Calculated properties

monoclinic zirconium dioxide [P2_1/c], Cl-on-O substitution adjacent to a Ca-on-Zr substitution, charge -2, spin 1/2, on the O site with 3 Zr at a mean 2.09 Å, about C1 symmetry, nucleus: Zr with 7 O at 2.06 to 2.29 Å, 5.56 Å from the atom with the most spin
functional: PBEsol on HSE06 geometries
remark: hardly checked against measurements for such a metal; the orbital term is left out, and may be large; the isotropic part lacks core polarization
axial ⁹¹Zr hyperfine coupling b (A∥ = a + 2b): 0.48 MHz